First-principles data

compound	space group	system	theory	result
Pd₂SeS₃	P2₁	(001) plane strained biaxially by -1.6%	r2SCAN+rVV10	first-shell Se bond distance (max.) 2.425 Å; strain perpendicular to the (001) plane 2.886 %
Hf₂VSe₄Te₂	C2/m	1.5 GPa	r2SCAN+D3(BJ)	first-shell Se bond distance (max.) 2.592 Å; ΔV/V0 -4.290 %
Mg₂SnCdSe₄	C2/m	(010) plane strained biaxially by +0.75%	DFT-HSE06	first-shell Se bond distance (max.) 2.970 Å; strain perpendicular to the (010) plane -0.582 %
C₁₈H₂₂Al₂O₄Se₂	P1̄	3 GPa	HSE06+D3	first-shell Se bond distance (max.) 1.900 Å; ΔV/V0 -16.40 %
V₉Se₈	P1	-	DFT-r2SCAN	first-shell Se bond distance (max.) 2.703 Å
IrSeBr	Pmmn	1 GPa	r2SCAN+D3(BJ)	first-shell Se bond distance (max.) 2.491 Å; ΔV/V0 -3.191 %
Sn₄S₃Se	Amm2	6 GPa	r2SCAN+rVV10	first-shell Se bond distance (max.) 2.880 Å; ΔV/V0 -10.76 %
Hf₂Sn₃Se₁₀	C2/m	(001) plane strained biaxially by +0.75%	r2SCAN+D3(BJ)	first-shell Se bond distance (max.) 2.746 Å; strain perpendicular to the (001) plane -0.443 %
VW₃Se₈	Pmm2	(010) plane strained biaxially by -1%	r2SCAN+D3(BJ)	first-shell Se bond distance (max.) 2.526 Å; strain perpendicular to the (010) plane 0.417 %
Ag₄Tl₄S₆TeSe	P1	ε_[001] = +1.2%, uniaxial	DFT-PBEsol	first-shell Se bond distance (max.) 2.678 Å; average lateral strain -0.450 %
VSnS₃Se	Ima2	(001) plane strained biaxially by -1%	DFT-PBEsol	first-shell Se bond distance (max.) 2.931 Å; strain perpendicular to the (001) plane 0.456 %
GeSe₂	Fdd2	(100) plane strained biaxially by +1.2%	DFT-r2SCAN	first-shell Se bond distance (max.) 2.384 Å; strain perpendicular to the (100) plane -0.700 %
Se2S	P21	at 2 GPa	r2SCAN+D3(BJ)	first-shell Se bond distance (max.) 2.387 Å; ΔV/V0 -10.45 %
TiSeS₄	P2/m	(100) plane strained biaxially by -2.4%	HSE06+D3	first-shell Se bond distance (max.) 2.436 Å; strain perpendicular to the (100) plane 1.232 %
ZrSn₂S₄Se₂	Cm	ε_[010] = +2.4%, uniaxial	HSE06+D3	first-shell Se bond distance (max.) 2.792 Å; average lateral strain -0.634 %
Zn₄S₂SeTe	Pm	(001) plane strained biaxially by -2.4%	DFT-HSE06	first-shell Se bond distance (max.) 2.464 Å; strain perpendicular to the (001) plane 2.009 %
Mg5TeSe4	Immm	+2% biaxial strain in the (100) plane	DFT-HSE06	first-shell Se bond distance (max.) 2.843 Å; strain perpendicular to the (100) plane -1.025 %
Ti₃Se₅	C2/c	ε_[010] = +2.4%, uniaxial	DFT-r2SCAN	first-shell Se bond distance (max.) 2.665 Å; average lateral strain -0.569 %
HfZrTi2S4Se4	C2/m	at 2 GPa	r2SCAN+D3(BJ)	first-shell Se bond distance (max.) 2.645 Å; ΔV/V0 -5.051 %
HfSnS₃Se	Cm	ε_[010] = -0.8%, uniaxial	r2SCAN+D3(BJ)	first-shell Se bond distance (max.) 2.682 Å; average lateral strain 0.183 %
Na₂ScBiSe₂S₂	P2/m	(001) plane strained biaxially by +1.5%	DFT-HSE06	first-shell Se bond distance (max.) 2.991 Å; strain perpendicular to the (001) plane -1.089 %
Cd3Zn4SSe6	Cm	+0.75% uniaxial strain along [010]	DFT-HSE06	first-shell Se bond distance (max.) 2.654 Å; average lateral strain -0.230 %
SeO₂Cl₂	Fdd2	-	r2SCAN+D3(BJ)	first-shell Se bond distance (max.) 1.604 Å
SeO₃	Cmcm	2 GPa	HSE06+D3	first-shell Se bond distance (max.) 1.597 Å; ΔV/V0 -17.61 %
Mg₈SeTe₇	Fmm2	(100) plane strained biaxially by -0.75%	DFT-HSE06	first-shell Se bond distance (max.) 2.609 Å; strain perpendicular to the (100) plane 0.687 %
Hg₅ZnS₄TeSe	Pm	0.5 GPa	DFT-r2SCAN	first-shell Se bond distance (max.) 2.683 Å; ΔV/V0 -0.886 %
MgIn₂Se₂Te₂	C2	(001) plane strained biaxially by -2.4%	DFT-HSE06	first-shell Se bond distance (max.) 2.610 Å; strain perpendicular to the (001) plane 1.768 %
BeSe2	Pnnm	at 2 GPa	DFT-HSE06	first-shell Se bond distance (max.) 2.438 Å; ΔV/V0 -2.435 %
Te₃Se₄	C2/m	4.5 GPa	r2SCAN+D3(BJ)	first-shell Se bond distance (max.) 2.854 Å; ΔV/V0 -12.31 %
Cu₂ZnSnSe₂Te₂	C2	ε_[001] = +2.25%, uniaxial	DFT-r2SCAN	first-shell Se bond distance (max.) 2.617 Å; average lateral strain -0.821 %
CoSe₂	C2/m	9 GPa	DFT-r2SCAN	first-shell Se bond distance (max.) 2.506 Å; ΔV/V0 -7.281 %
Sb₄Te₄Se₃S	P1	ε_[010] = -2%, uniaxial	DFT-PBEsol	first-shell Se bond distance (max.) 2.906 Å; average lateral strain 0.269 %